Fe2ZnAl in I-4m2, Cd substituting for Zn, 1 in 9 by r2SCAN+rVV10 => electronic DOS in a window of about ±0.4 eV centered on the Fermi energy 0.515 states/eV per atom, spin polarisation in the vicinity of the Fermi level -47.39 %, net spin magnetisation per cell 44.94 μB, highest spin moment of any atom 2.690 μB
TiWO4 in P2_1, neutral O-site vacancy (V_O) (site 4 of 4), supercell size: 24 atoms, reference: pure elements by HSE06 hybrid DFT (remark: doubtful: it includes the strain energy of another functional's geometry) => defect formation energy 4.83 eV
Ca3Ag2Al9 in C2/m, Hg substituting for Al (8-fold site), 1 in 18 by HISS => electronic DOS in a window of about ±0.4 eV centered on the Fermi energy 0.195 states/eV per atom
Pt4BaB4 in I4/m, Ga at the B position (Ga_B), on 1 of 12 sublattice sites by r2SCAN+SOC (remark: doubtful: it includes the strain energy of another functional's geometry) => energy of substitution 0.10 eV
Ge2Bi2S5 in P-3m1 by r2SCAN+rVV10 => reciprocal of the direction-averaged inverse hole effective mass 0.371 m_0
CuMgP in F-43m by HSE06 hybrid DFT => V/N 16.5 Å³/atom
Ir5Mn3 in Cmmm by r2SCAN meta-GGA => electronic DOS in a window of about ±0.4 eV centered on the Fermi energy 0.896 states/eV per atom, spin polarisation in the vicinity of the Fermi level 45.82 %, highest spin moment of any atom 3.651 μB
AlGa3N3P in P3m1, neutral Al-on-Ga antisite (Al_Ga) (site 2 of 6), cell size N_atoms = 48 by r2SCAN+D4 => electronic DOS in a window of about ±0.4 eV centered on the Fermi energy 0.043 states/eV per atom
Ta2V3Ni in R-3m, neutral Ta vacancy, 24-atom cell by r2SCAN meta-GGA => electronic DOS in a window of about ±0.4 eV centered on the Fermi energy 1.051 states/eV per atom
CuC3NH4I, sheet by HSE06 hybrid DFT => ionization potential (IP) 5.30 eV
CuO2Br, (11-20) slab, ≈9-Å-thick layer, indices in the ordered crystal's lattice basis by BLYP => electronic DOS in a window of about ±0.2 eV centered on the Fermi energy 0.749 states/eV per atom, highest spin moment of any atom 0.006 μB
AuV4SiC2 in P-6m2, neutral C-on-Si antisite (C_Si), cell size N_atoms = 32 by DFT (PBEsol) => electronic DOS in a window of about ±0.4 eV centered on the Fermi energy 0.670 states/eV per atom
GaInSb2 in Pmn2_1, (110)-oriented surface, film thickness 8.7 Å by DFT-LDA => calculated band gap 0.49 eV; vs experiment: bulk Ga0.5In0.5Sb (alloy, F-43m): band gap = 0.34 eV
SnPbSe2 in P-1, neutral Pb-on-Sn antisite (Pb_Sn) (site 1 of 2), cell size N_atoms = 24 by HSE06 hybrid DFT => calculated electronic gap between occupied and empty levels 0.092 eV
chalcopyrite silver aluminium sulfide, Sc at the Ag position (Sc_Ag), on 1 of 8 sublattice sites by r2SCAN meta-GGA (remark: doubtful: the moment doesn't fit the electron count, so bands are partly filled on this k-mesh) => net spin magnetisation per cell 1.737 μB, highest spin moment of any atom 0.830 μB
BaIr2PdGa4 in R-3m, neutral Ga vacancy (10-fold site), 32-atom cell by SG4 => electronic DOS in a window of about ±0.4 eV centered on the Fermi energy 0.419 states/eV per atom
AlIrMo4Nb2 in Pm by r2SCAN meta-GGA => electronic DOS in a window of about ±0.4 eV centered on the Fermi energy 0.947 states/eV per atom
In5NiLa3 in P31m, Sn at the In position (Sn_In) (9-fold site), on 1 of 15 sublattice sites by HSE06 hybrid DFT => electronic DOS in a window of about ±0.4 eV centered on the Fermi energy 0.394 states/eV per atom
Mo5CrZrP4 in Amm2 by DFT (PBEsol) => mean nearest-neighbour (NN) distance of molybdenum for a coordination number of 4 2.446 Å
Sn3In8 in C2/m by DFT (PBEsol) => calculated band gap 0.00 eV
AuTa3 in P4/mmm, neutral Au-site vacancy (V_Au), supercell size: 32 atoms, chemical potential limit: Ta-rich by r2SCAN meta-GGA => defect formation energy 2.25 eV
Mg2Y3Ag in P4/mmm, neutral Mg vacancy, 24-atom cell, from the pure elements by HSE06 hybrid DFT (remark: doubtful: it includes the strain energy of another functional's geometry) => defect formation energy 1.69 eV
ScCoSn4 in Fmmm, Fe substituting for Co, 1 in 4 by DFT (PBEsol) => energy of substitution 0.33 eV
Pd25Zn2Ta9 in Cm, small pair separation by HSE06 hybrid DFT (remark: doubtful: it includes the strain energy of another functional's geometry) => pair interaction energy (negative = attractive) 0.475 eV
Cd3BeTe3Se in R3m by r2SCAN meta-GGA => B_0 47 GPa
CuSr2 in I4/mcm, (101)-oriented surface, film thickness 12.9 Å by HSEsol (remark: doubtful: it includes the strain energy of another functional's geometry) => surface energy 0.40 J m⁻²
HoH3O3 in P63/m, (0001) surface, 3.5 Å film by DFT (PBEsol) => slab thickness between the outermost nuclei 3.999 Å, shortest interatomic contact 0.967 Å
Ga4Rh5Fe in P4/mmm by AM05 => electronic DOS in a window of about ±0.2 eV centered on the Fermi energy 0.494 states/eV per atom, spin polarisation in the vicinity of the Fermi level -46.81 %, highest spin moment of any atom 3.176 μB
Nb2ScYGe2 in P4mm, neutral H at an interstitial site (H_i), cell size N_atoms = 24 by r2SCAN-L => electronic DOS in a window of about ±0.4 eV centered on the Fermi energy 0.668 states/eV per atom
Co2ZrY2 in Immm by optPBE-vdW => electronic DOS in a window of about ±0.2 eV centered on the Fermi energy 0.894 states/eV per atom
Co9Nb2Ta, (0001) slab, film thickness ~12 Å, plane indexed on the ordered lattice, Al replacing the outermost Co atoms by r2SCAN meta-GGA (remark: doubtful) => work function Φ 4.35 eV
AlB2 in P6/mmm, (10-11) surface, 10.2 Å film by r2SCAN+D3(BJ)-ATM => surface energy 1.78 J m⁻²